DFT results

Task: estimate the ωB97M-V//ωB97X-D3(BJ) result for the gas-phase dissociative ionization e⁻ + Si(OMe)3(dmp) → Si(OMe)2(dmp)⁺ + OCH3 + 2 e⁻ (dmp: 3-dimethylaminopropyl) (remark: not checked against measurements).
Answer: minimum energy thermochemically required for the reaction at 0 K 8.65 eV